{"compound": "HfGeSi2O8", "space_group": "Cmm2", "system": "(0 1 0) surface, 9.5 Å thick film", "method": "HSE06 hybrid DFT", "calculated minimum direct band gap [eV]": 4.236}